Computed values

r²SCAN+rVV10//rev-vdW-DF2 predicts that the reaction cyclo[C(C(C)(CH2))CHCHC(CO)CHCH]* → cyclo[C(C(C)(CH2))CHCHCCHCH]* + CO* on Ru(10-11) (remark: the same calculation in rev-vdW-DF2 missed its lab check) has an energy barrier for the surface reaction from the adsorbed initial state of 1.17 eV.
RPBE//rev-vdW-DF2 predicts that NHN(ads) → NH(ads) + N(ads) on the Mo(321) surface has an energy barrier for the surface reaction from the adsorbed initial state of 0.13 eV.